{"compound": "4H-SiC", "space_group": "P63mc", "system": "interstitial K, in the lowest form on its migration path", "method": "r2SCAN", "remark": "depends on the cell's size; not checked against measurements", "lowest principal value of the elastic dipole (positive if it expands the crystal) (charge +1, Fermi level at the valence band top) [eV]": 17.7, "middle principal value of the elastic dipole (positive if it expands the crystal) (charge +1, Fermi level at the valence band top) [eV]": 17.7, "highest principal value of the elastic dipole (positive if it expands the crystal) (charge +1, Fermi level at the valence band top) [eV]": 50.1}
{"compound": "m-HfO2", "system": "pair made of O-site N and Hf-site Ti, in its lowest form at each charge", "method": "DD-r²SCAN", "remark": "the supercell may bias an open shell's anisotropy; not checked against measurements", "lowest principal value of the elastic dipole (positive if it expands the crystal) (charge +2, Fermi level at the valence band top) [eV]": -7.5, "middle principal value of the elastic dipole (positive if it expands the crystal) (charge +2, Fermi level at the valence band top) [eV]": -4.0, "highest principal value of the elastic dipole (positive if it expands the crystal) (charge +2, Fermi level at the valence band top) [eV]": 0.9}